Calculations on NaAs4N3O6 in P6/mmm with rev-vdW-DF2 (remark: without LO-TO splitting) yield a highest optical phonon frequency at Γ of 2122 cm^-1.
Calculations on the Pd-Co-Sn compound PdCoSn in P4/nmm with MACE-MPA-0 (machine-learned potential) yield a min. optical phonon freq. at Γ (imag. as negative) of 18.67 cm^-1.